DFT results

r2SCAN meta-GGA run on TaIr4Ge [C222] finished: density = 18.59 g cm⁻³, atomization energy per atom = 7.22 eV per atom, electronic DOS g(E_F) = 0.327 per eV per atom
r2SCAN+rVV10 run on MnInO4F2 [Cmme] finished: density = 2.73 g cm⁻³, energy above the convex hull of competing phases = 264 meV/atom, atomization energy per atom = 4.10 eV per atom
r2SCAN meta-GGA run on MgSc5Nb6O24 [P-1] finished: density = 4.71 g cm⁻³, energy above the convex hull of competing phases = 34 meV/atom, atomization energy per atom = 6.80 eV per atom
r2SCAN meta-GGA run on La3AlC [Imma] finished: formation enthalpy = -0.29 eV per atom
r2SCAN+rVV10 run on rock-salt ZrC finished: net magnetic moment μ = 0.00 μ_B/atom
r2SCAN meta-GGA run on lanarkite-type Pb2MoO5, (11-1) face finished: ionization energy = 5.26 eV
r2SCAN meta-GGA run on Na4Zr3O8 [P4_132] finished: density = 4.08 g cm⁻³, energy above the convex hull of competing phases = 44 meV/atom, atomization energy per atom = 5.89 eV per atom
r2SCAN+rVV10 run on paraelectric LiNbO3 finished: net magnetic moment μ = 0.00 μ_B/atom
r2SCAN meta-GGA run on Mg2NiIr5B2 [P4/mbm] (remark: the magnetic order is undecided) finished: net magnetic moment μ = 0.00 μ_B/atom
the study of adsorption in HSE06+D4 (starting from r2SCAN+rVV10's structures) run on Cd2SnGeN4 [Pc], (010) face finished: S* adsorption energy ΔE_ads (hybrid DFT, HSE06+D4) = -0.65 eV
HSE06 hybrid DFT run on AgTa3V2O13 [C2] finished: theoretical smallest direct gap = 3.83 eV
r2SCAN meta-GGA run on FeSbO4 [I41md], (100) surface finished: surface energy σ = 1.10 J m-2
HSE06+D3 run on MgSc2AlO5F [R3m] finished: atomic volume = 10.6 A^3/atom
r2SCAN meta-GGA run on AcAsS [Pnma] finished: density = 7.01 g cm⁻³, energy above the convex hull of competing phases = 19 meV/atom, atomization energy per atom = 5.00 eV per atom, electronic DOS g(E_F) = 0.00 per eV per atom
r2SCAN meta-GGA run on Ni2ZnSi3 [P-4m2], no spin finished: density = 5.58 g cm⁻³, atomization energy per atom = 4.46 eV per atom, electronic DOS g(E_F) = 0.249 per eV per atom
r2SCAN meta-GGA run on Mn4Al5Pb [P4/nmm] finished: atomic volume = 16.4 A^3/atom